DFT results

Formula  Method  Remark  Total EI cross section (70 eV) [Å²]  Total EI cross section (100 eV) [Å²]  Total EI cross section (200 eV) [Å²]  Total EI cross section (500 eV) [Å²]  Total EI cross section (1000 eV) [Å²]
gaseous pyrazine  binary-encounter-Bethe (BEB) theory on Hartree-Fock orbitals with an ωB97M-V threshold  not checked against measurements  10.8  10.7  8.75  5.24  3.20